crystal  symmetry  case  functional  remark  result
ZnAlAsS  R3m  (11-20) surface, 9.8 Å film  LDA  -  theoretical band-gap energy 1.58 eV
Ru1 V8  I4/mmm  substitutional Cr impurity at the vanadium site (next to 2 Ru and 6 V), 1 in every 24 substituted  HSE06  doubtful: the cells may differ in a second way, such as a distortion that only some of them made, so their differences needn't come from the stated change  substitution energy E_sub 1.02 eV
Al1 Ir1 Th1(101̄0) slab  P6̄2m  slab thickness = 18.5 Å  r2SCAN  -  DOS within ~0.2 eV of EF 0.644 states/eV per atom
Al6 Co1 Fe1 Ru4  Amm2  -  r2SCAN  not the ground state  net magnetization 0.22 Bohr magnetons per atom
NiAs-type NbS(101̄0) slab  -  slab thickness = 14.1 Å  HSE06  doubtful: it includes the strain energy of another functional's geometry  surface energy per unit area 0.89 J m⁻²
Al2 As1 P1  R3m  neutral As-on-P antisite (site 3 of 4), pure-element reservoirs, 48-atom supercell  HSE06  doubtful: it includes the strain energy of another functional's geometry  E_f 0.15 eV
Cu1 Sb1 Se3 Sn1(100) slab  P2₁/m  slab thickness = 8.1 Å  r2SCAN  -  E_vac − EF 4.64 eV
Ir5 Nb1 Ta4(101) slab  P4/mmm  slab thickness = 11.3 Å  vdW-DF-cx  -  E_vac − EF 4.51 eV
W3MoS4Te4  Cm  -  SOGGA  -  me* 0.86 m0
Mo1 Ta3 W2(010) slab  Cmmm  slab thickness = 20.3 Å  EAM (force field)  -  surface energy per unit area 2.14 J m⁻²
Al2 Ru3 W1(101) slab  P4/mmm  slab thickness = 11.4 Å  r2SCAN  -  DOS within ~0.2 eV of EF 0.583 states/eV per atom
Ir1 S6 Sr4  R3̄c  -  PBEsol  -  formation energy -1.60 eV per atom